Simulation summary

When LiSn (space group R-3m) is calculated with DFT (r2SCAN), the calculated band gap is 0.00 eV. Experiment gives LiSn (P2/m) a band gap of 0 eV (metallic, no gap).

When Y₂SrTe₄ (space group Cmcm) is calculated with hybrid DFT (HSE06), the calculated band gap is 1.06 eV.